At the r2SCAN-L level, rhombohedral CsLi2BiBr6 in R-3 shows an electron effective mass of 0.95 m_0. According to LDA, tetragonal V5WRu4 in P4/mmm has a density of states N(E) averaged over approximately E_F ± 0.2 eV of 1.220 states/eV per atom. At the GGA-PBEsol level, rhombohedral Li2HfCl6 (lithium hexachlorohafnate) in R-3 shows a directionally averaged hole effective mass (harmonic mean) of 1.757 m_0. According to LDA, the trigonal La3BiSe2(10-10) surface in P-3m1 (7.6 Å thin film) has a computed E_g of 0.0 eV. At the r²SCAN level, monoclinic VCo2Ni3 in Cm (remark: doubtful) shows a mean Ni–neighbor distance (12 nearest neighbors) of 2.490 angstrom and a mean Co–neighbor distance (12 nearest neighbors) of 2.491 angstrom. According to r²SCAN, tetragonal Na3BrI2 in I4/mmm has a computed lowest direct band-gap energy E_dir of 4.473 eV. At the MACE-MPA-0 (machine-learned potential) level, Cd-site Pb in zinc-blende cadmium(II) selenide in F-43m (1-in-16 replacement) shows a substitution energy of 0.8 eV. According to r²SCAN, Sc-site La in orthorhombic MgScRhIn3 in Pmma (1-in-4 replacement) has a density of states N(E) averaged over approximately E_F ± 0.4 eV of 0.356 states/eV per atom. At the GGA-PBEsol level, the (11-20) surface of Hf2CSb in P63/mmc (6.8 Å film) shows a surface formation energy of 2.0 J m-2. According to r2SCAN+rVV10, Ta-site Pb in monoclinic Ba2LaTaO6 in C2/m (1-in-4 replacement) has a substitution energy of 9.8 eV. According to r²SCAN, orthorhombic RbK3Na2Li2Te4 in Fmm2 has an average volume per atom of 33 A^3/atom. According to r²SCAN, a neutral single vacancy (site 1 of 4) in trigonal Al (aluminium) in P31m (54-atom simulation cell, with respect to the elemental phases) has an energy of formation of 0.6 eV. At the AM05 level, Ti3Pd5 in P4/mmm shows a density of states N(E) averaged over approximately E_F ± 0.4 eV of 0.789 states/eV per atom. At the DD-PBE0 level, rhombohedral Cs3Rb2AuSb2 in R-3m shows a computed E_g of 1.5 eV. At the MS1 level, Mg2Sc2Pd3Pt9 in I4/mmm (remark: doubtful: it includes the strain energy of another functional's geometry) shows an energy relative to the composition-weighted average of MgScPd6 and MgScPt6 in their P4/mmm forms of -1.143 meV per atom. At the r²SCAN level, Zr-site Mo in hexagonal ZrCu5 in P6/mmm (1-in-6 replacement) shows a unit-cell parameter a of 4.787 angstrom, a c of 4.076 angstrom, an avg. dopant–NN distance (6 neighbors) of 2.689 angstrom and a lattice volume change on a per-atom basis of -1.168 %. At the MACE-MPA-0 (machine-learned potential) level, Si-site Sb (site 2 of 2) in tetragonal BaSrMg2Si2 in P4mm (1-in-16 replacement) shows a substitution energy of -1.2 eV. At the r2SCAN+D3(BJ)-ATM level, a neutral vanadium-site vacancy in rhombohedral Sc2TiVO6 in R3 (40-atom supercell) (remark: not the ground state) shows a total spin magnetic moment of the cell of 7 Bohr magnetons and a highest spin magnetic moment among all atomic sites of 1.737 Bohr magnetons. At the N12 level, the monoclinic TaNb2W8(001) surface in C2/m (13.7 Å thin film) (remark: doubtful: it includes the strain energy of another functional's geometry) shows a surface formation energy of 3.8 J m-2. According to LDA, orthorhombic Ni5Al3 in Cmmm has a density of states N(E) averaged over approximately E_F ± 0.4 eV of 0.456 states/eV per atom. According to PET-OMAD-S (machine-learned potential), the hexagonal SrAgCu(11-20) surface in P-6m2 (6.7 Å thin film) has a surface formation energy of 0.8 J m-2. According to GGA-PBEsol, the rhombohedral Co5Pd3(11-20) surface in R3m (5.2 Å thin film) has a surface formation energy of 2.2 J m-2. According to r²SCAN, triclinic La3NiInSbS6 in P1 (dopant pair: middle) (remark: not the ground state) has a shortest Sb–Sb distance of 2.917 angstrom. At the GGA-PBEsol level, the monoclinic Sr5Ca2(010) surface in C2/m (8.7 Å thin film) shows a density of states N(E) averaged over approximately E_F ± 0.2 eV of 1.255 states/eV per atom.